* amorphous Ga-Zn oxide (Ga:Zn = 1:1), O atom (neighbours Ga at 1.82 Å (which has 4 O), Zn at 1.91 Å (4 O), Zn at 2.04 Å (4 O)), defect-free, quenched sample 7: r2SCAN ΔSCF (remark: not checked against measurements; a learned potential made the glass) O 1s chemical shift in binding energy, referenced to the average of all O sites in the defect-free film -0.47 eV
* a-InGaZnO (In:Ga:Zn = 2:1:3), O atom (bonded to 3 In and 1 Zn; 3.09 Å from the defect) at an O vacancy holding two H (charge 0; as two H on metals; the missing O was bonded to 2 In and 2 Zn; nearest metals In at 2.2 Å, In at 2.2 Å, Zn at 2.4 Å, Zn at 3.1 Å and Zn at 3.1 Å): DFT (r2SCAN) (remark: not checked against measurements; a learned potential made the glass; with the core hole its sign may differ) initial-state O 1s core-level shift (CLS) from the mean O binding energy in the defect-free film -0.06 eV, O 1s binding energy shift in the initial-state approximation, relative to the same atom without the defect -0.02 eV